DFT (PBEsol) run on Mo(110) with no preadsorbed species, band of the C-C stretch of CH3 bonded to C (mixed with the bend of CH bonded to two C and two Mo; C-C stretch of C bonded to three C and Mo; one mode per cell) at the reacting site after the step Pt(MeCp)Me3 → Pt(MeCp)Me2* + Me*, in-plane cell area of 1.1 nm² (remark: not checked against measurements; other bonds also changed, which the equation doesn't show; the product may have lower forms) finished: IR intensity per cell with the field normal to the surface = 0.1 km/mol
DFT (PBEsol) run on a-InGaZnO4 with 6.9 surface OH sites per nm², band of the O-H stretch of OH bonded to Ga and In (one mode per cell) at the reacting site after the step O-H* + AlMe3 → O-AlMe2* + CH4, in-plane cell area of 1.2 nm² (remark: not checked against measurements; one small patch, and a learned potential made the glass; the product may have lower forms; rough, from few k-points) finished: total in-plane IR intensity per cell (both components added) = 23 km/mol
DFT (PBEsol) run on hydroxylated (-111) surface of monoclinic HfO2 with 2.3 terminal OH/nm² and 2.3 bridging OH/nm², band of the rock of CH3 bonded to C (mixed with the twist of CH2 bonded to C and Zn; the higher in wavenumber of 2 such; one mode per cell) at the reacting site after the step O-H* + ZnEt2 → O-ZnEt* + C2H6, in-plane cell area of 1.3 nm² (remark: not checked against measurements; the product may have lower forms) finished: IR intensity per cell with the field normal to the surface = 0.2 km/mol
DFT (PBEsol) run on pristine α-Al2O3(0001), band of the Al-O stretch of O bonded to two Al and Hf (mixed with the Al-O stretch of O bonded to three Al and Hf; one mode per cell) at the reacting site before the step HfCl3* → HfCl2* + Cl* (earlier: HfCl4 dissociates at its bond to Cl), in-plane cell area of 1.4 nm² (remark: not checked against measurements; other bonds also changed, which the equation doesn't show; less sure, as it couples to atoms that were held; rough, from few k-points) finished: total in-plane IR intensity per cell (both components added) = 600 km/mol
DFT (PBEsol) run on H–Si(100)(2×1) with one Si–H bond per dimer atom, band of the antisymmetric C-H stretch of CH3 bonded to C (2 modes per cell) at the reacting site after the step Si-H* + Hf(NEtMe)4 → Si-NEtMe* + HfH(NEtMe)3, in-plane cell area of 1.2 nm² (remark: not checked against measurements; the product may have lower forms) finished: IR intensity per cell with the field normal to the surface = 6.4 km/mol
DFT (PBEsol) run on α-cristobalite SiO2(101) slab bearing 4.9 single silanols (≡Si-OH) per square nanometer of surface, band of the Hf-O stretch of OH bonded to Hf (mixed with the bend of OH bonded to Hf; the 2nd highest in wavenumber of 3 such; one mode per cell) at the reacting site after the step O-HfCl(OH)2* + H2O → O-Hf(OH)3* + HCl (earlier: HfCl4 binds at O-H and loses Cl as HCl, then H2O replaces the grafted group's Cl with OH, releasing HCl (twice)), in-plane cell area of 1.6 nm² (remark: not checked against measurements; the product may have lower forms) finished: IR intensity per cell with the field normal to the surface = 1.0 km/mol
DFT (PBEsol) run on amorphous Si3N4 with surface NH2 (4.3 nm⁻²) and NH (4.3 nm⁻²), band of the rock of CH3 bonded to Si (mixed with the antisymmetric Si-N stretch of N bonded to three Si; skeletal bend at Si bonded to three C and N; the 2nd highest in wavenumber of 4 such; one mode per cell) at the reacting site after the step N-H* + SiMe3(NMe2) → N-SiMe3* + HNMe2, in-plane cell area of 1.2 nm² (remark: not checked against measurements; one small patch, and a learned potential made the glass; the product may have lower forms; rough, from few k-points) finished: total in-plane IR intensity per cell (both components added) = 470 km/mol
r2SCAN+rVV10 run on bare (010) facet of β-phase Ga2O3, band of the C-H stretch of CH3 bonded to Si (mixed with the antisymmetric C-H stretch of CH3 bonded to N; one mode per cell) at the reacting site after the step SiMe3(NMe2) → SiMe3* + NMe2*, in-plane cell area of 1.4 nm² (remark: not checked against measurements; the product may have lower forms) finished: IR intensity per cell with the field normal to the surface = 0.5 km/mol
rev-vdW-DF2 run on AlN(10-10), with one NH2 on each top Al and one H on each top N, band of the antisymmetric N-C stretch of CH3 bonded to N (the higher in wavenumber of 2 such; 2 modes per cell) at the reacting site after the step N-H* + Hf(NMe2)4 → N-Hf(NMe2)3* + HNMe2, 0.9 nm² cell (remark: not checked against measurements; the product may have lower forms) finished: IR intensity per cell with the field normal to the surface = 17 km/mol
r2SCAN+rVV10 run on H-passivated Si0.5Ge0.5(100)-2×1 surface with one H atom per dimer atom, band of the Ge-H stretch of GeH bonded to Ge and two Si (one mode per cell) at the reacting site before the step Si-H* + Hf(NEtMe)4 → Si-Hf(NEtMe)3* + HNEtMe, in-plane cell area of 1.2 nm² (remark: not checked against measurements; one random arrangement of the alloy) finished: IR intensity per cell with the field normal to the surface = 16 km/mol
rev-vdW-DF2 run on Rh(111) with no preadsorbed species, band of the bend of SiH bonded to three Rh (2 modes per cell) at the reacting site before the step SiH3* → SiH2* + H* (earlier: SiH4 dissociates at its bond to H), in-plane cell area of 1.0 nm² (remark: not checked against measurements; two H had left the Si atom beforehand, which the equation doesn't show) finished: IR intensity per cell with the field normal to the surface = 0.0 km/mol
DFT (PBEsol) run on bare Co(0001), band of the Co-Mo stretch of Mo bonded to two Cl, four Co and O (mixed with the motion of the slab's own bonds; symmetric Co-O stretch of O bonded to two Co and Mo; one mode per cell) at the reacting site after the step MoO2Cl2 → MoOCl2* + O*, 0.8 nm² cell (remark: not checked against measurements; the product may have lower forms; less sure, as it couples to atoms that were held) finished: IR intensity per cell with the field normal to the surface = 0.3 km/mol
r2SCAN+rVV10 run on GaN(10-10) with all Ga on-top sites singly occupied by NH2 and all N on-top sites by H, band of the N-H stretch of weakly hydrogen-bonded NH bonded to Ga and Si (one mode per cell) at the reacting site after the step N-H* + SiMe3(NMe2) → N-SiMe3* + HNMe2, in-plane cell area of 1.0 nm² (remark: not checked against measurements; the product may have lower forms) finished: IR intensity per cell with the field normal to the surface = 1.2 km/mol
DFT (PBEsol) run on hydroxylated h-La2O3(0001) (10.0 OH nm⁻²), band of the O-H stretch of weakly hydrogen-bonded OH bonded to Hf and two La (one mode per cell) at the reacting site before the step O-HfCl3* + H2O → O-HfCl2(OH)* + HCl (earlier: HfCl4 binds at O-H and loses Cl as HCl), in-plane cell area of 1.2 nm² (remark: not checked against measurements; one of several forms of this termination; rough, from few k-points) finished: total in-plane IR intensity per cell (both components added) = 16 km/mol
r2SCAN+rVV10 run on bare Ru(0001), band of the wag of CH2 bonded to C and three Ru (2 modes per cell) at the reacting site after the step ZnEt* → Zn* + Et* (earlier: ZnEt2 dissociates at its bond to Et), 1.0 nm² cell (remark: not checked against measurements; the product may have lower forms) finished: IR intensity per cell with the field normal to the surface = 1.1 km/mol
DFT (PBEsol) run on Ir(111) with no preadsorbed species, band of the Zn-C stretch of CH2 bonded to C and Zn (one mode per cell) at the reacting site before the step ZnEt* → Zn* + Et* (earlier: ZnEt2 dissociates at its bond to Et), in-plane cell area of 1.0 nm² (remark: not checked against measurements) finished: IR intensity per cell with the field normal to the surface = 2.2 km/mol